Calculated properties

LDA on r²SCAN+rVV10 geometries run on free-standing HfO₂ slab (parent phase: monoclinic P21/c, orientation: (001), cation layers: 6), 2×1 cell, bare, doped with 1 N for O and 1 F for O per 53 Å² cell, dopants in the second cation layer (remark: not checked against measurements) finished: solution energy (taking up HF and NH3 and giving off H2O) = 1.831 eV per N, change on doping in the vacuum-level step (face near the dopants minus far face) = -0.39 eV
ωB97M-V/SMD//B3LYP-D4 run on HCl-induced Ge–N bond rupture in the oxidized germanium nitride surface model GeF₃-NH₂ under aqueous conditions, 3 additional explicit water molecules, 1 M preassociated etchant, associative pathway (remark: this method missed its lab check; the change with temperature is unreliable) finished: Gibbs energy barrier at 80 °C (largest rise from the reactants or any minimum reached first) = 86.3 kJ/mol, log10 of the Eyring rate per bond in s⁻¹ (80 °C, 1 mol/L of preassociated etchant) = 0.1
r²SCAN+rVV10 run on α-cristobalite SiO₂(101) surface with 4.9 single silanol groups/nm², reaction O-BCl2* + N2H4 → O-BCl(NHNH2)* + HCl (co-reactant's ligand exchange; following O-H* + BCl3 → O-BCl2* + HCl; the grafted B is bonded to one O of the surface), lateral cell size 1.63 nm² finished: highest occupied level of the slab (before the step, relative to vacuum) = -8.25 eV, lowest unoccupied level of the slab (before the step, relative to vacuum) = -1.65 eV, highest occupied level of the slab (after the step, with any gaseous product gone, relative to vacuum) = -6.49 eV, lowest unoccupied level of the slab (after the step, with any gaseous product gone, relative to vacuum) = -1.48 eV
DFT (r2SCAN) run on In₂O₃ (Ia-3) doped with tantalum to 4.8×10²⁰ cm⁻³ (1.56% of the indium sites), dopants: neutral and periodic, site neighbors: 6 O, lattice: undoped r2SCAN, site symmetry: 2, SOC: off (remark: the same calculation in HSE06 missed its lab check; another form is close in energy, and other methods may prefer it) finished: calculated change in the band gap (undoped host with as many electrons in jellium) = -0.020 eV, rise of the absorption edge (undoped host with as many electrons in jellium) = 1.206 eV, optical effective mass (undoped host with as many electrons in jellium) = 0.388 m_e, unscreened plasma energy (undoped host with as many electrons in jellium) = 1.84 eV
RPBE//rev-vdW-DF2 run on conversion of Ru(acac)2(CO)₂* to co-adsorbed Ru(acac)(CO)₂* and acac* on Ru(101̄5) covered beforehand with 8.9 H per nm², 1.69 nm² cell, acac: acetylacetonate (remark: the barrier may be too high, as the path starts above the reactants' lowest state; DFT didn't follow the whole path; the reactant is unbound in this method, so this means little) finished: activation barrier from the adsorbed reactant = 1.18 eV
r²SCAN+rVV10 run on a free-standing (0001) film of 6 cation layers cut from wurtzite (P63mc) GaN, 2×2 cell, with 1 × (NH2⁻ added on the positive face and H⁺ added on the negative face) per 35 Å² cell (remark: not checked against measurements; without spin, though a triplet is lower in r2SCAN+rVV10; it may have no barrier to the lower form; only metastable) finished: polar displacement in the film's middle as a share of the bulk's (along the bulk's direction) = 92 %, polar displacement of the cations relative to the anions in the film's middle (in-plane magnitude) = 0.000 Å, polar displacement of the cations relative to the anions in the film's middle (toward the positive face) = 0.586 Å
RPBE//rev-vdW-DF2 run on chd adsorbed on Rh(111) precovered with 3.0 PF3 per nm², 1.01 nm² cell, chd: 1,3-cyclohexadiene (remark: the same calculation in rev-vdW-DF2 missed its lab check on clean surfaces) finished: adsorption energy (negative if bound) = -0.08 eV, change in adsorption energy from the clean surface (positive if weaker) = 0.62 eV
RPBE//rev-vdW-DF2 run on elementary step CH₃OH* → CH₃O* + H* on F-covered Ir(211) with 12.8 preadsorbed F atoms per nm², lateral cell area: 1.09 nm² (remark: the layer rearranges into a higher form than its reference, and a lower one may exist; the barrier may be far too high, as the path may not begin at the reactant's lowest pose) finished: reverse activation barrier from the separately adsorbed products = 0.60 eV
r²SCAN+rVV10 run on α-Al₂O₃(0001), hydroxylated, 15.3 bridging OH groups/nm², reaction O-H* + Mn(iPr-amd)2 → O-Mn(iPr-amd)* + HiPr-amd (first ligand exchange; iPr-amd = N,N'-diisopropylacetamidinato), lateral cell area of 1.37 nm² finished: zero-point correction to the reaction energy (from the separated reactants to the separated products) = 0.01 eV
RPBE run on PdAl [P213], interstitial Al (remark: not checked against measurements; its lowest form is Al on Pd's site plus Pd interstitial) finished: binding energy (positive if they attract) (Al on Pd's site and Pd interstitial) = 1.13 eV
r²SCAN+rVV10 run on free-standing (112̄0) La₂O₃ slab (hexagonal, P-3m1) comprising 8 cation layers, hkl in the 3.9 × 3.9 × 6.1 Å cell setting, 4 H₂O/41 Å² adsorbed on each face (remark: not checked against measurements; some molecules are loosely bound and turn easily; sensitive to the arrangement of H) finished: mean cation Bader charge in cation layer 7 (counted from the face with the higher vacuum level) = 2.10 e, mean cation Bader charge in cation layer 8 (counted from the face with the higher vacuum level) = 2.16 e
PW6B95-D3(BJ)//ωB97X-D3(BJ) run on exchange reaction ReF₆(g) + SiH₂I₂(g) → ReF₅I(g) + SiH₂FI(g) (remark: not checked against measurements; strong spin-orbit coupling is left out) finished: reaction enthalpy at 298 K = -49.9 kJ/mol
LAK on r²SCAN geometries run on amorphous In-Ga-Zn oxide (In:Ga:Zn = 2:3:1), O atom (bonded to 3 In and 1 Ga; 3.03 Å from the defect) at interstitial H (charge +1; as a hydroxyl; nearest metals Ga at 2.5 Å, In at 2.6 Å, In at 2.8 Å, In at 2.8 Å and In at 3.1 Å) (remark: such values missed their lab check; a learned potential made the glass) finished: quadrupole coupling C_Q of ¹⁷O = -2.50 MHz
LAK on r²SCAN geometries run on a-In-Ga-O (cation ratio In:Ga = 1:5), Ga atom (bonded to 5 O; 3.87 Å from the defect) at interstitial H (charge +1; as a hydroxyl; nearest metals Ga at 2.4 Å, Ga at 2.5 Å, Ga at 2.9 Å, In at 3.0 Å and Ga at 3.1 Å) (remark: such values missed their lab check; a learned potential made the glass; includes a lasting rearrangement of the glass) finished: quadrupole coupling C_Q of ⁷¹Ga = 10.1 MHz
harmonic transition-state theory on RPBE//rev-vdW-DF2 run on dissociation of SiI₂* into SiI* and I* on the Si-terminated NbSi₂(101̄2) surface precovered with 15.6 Si atoms/nm², lateral cell area: 1.53 nm² (remark: the surface itself rearranges; the layer rearranges into a lower form than its reference; an adsorbed state may be short-lived; the layer has a lower arrangement that the search missed; the layer is metastable) finished: log10 of the forward rate constant in s⁻¹ (200 °C) = 12.1, log10 of the forward rate constant in s⁻¹ (300 °C) = 12.2, log10 of the forward rate constant in s⁻¹ (400 °C) = 12.3, log10 of the backward rate constant in s⁻¹ (300 °C, per site at unit coverages) = 7.4
r²SCAN+rVV10 run on SiOₓ glass (x = 1.5, simulated as Si₄₄O₆₆), reaction Si-O + H2 → Si-H + H-O of one molecule with one Si-O bond, at one 1.66 Å bond picked for a low transition state, with the attacked Si bonded to 3 O and 1 Si, and the leaving O to 2 Si at an angle of 121° to the bond, in the product (remark: the glass is a bond-switching model) finished: distance from the attacked Si to the leaving O = 2.27 Å, distance from the attacked Si to the molecule's attacking H = 1.50 Å, distance from the molecule's attacking H to the transferred H = 2.39 Å, distance from the leaving O to the transferred H = 0.97 Å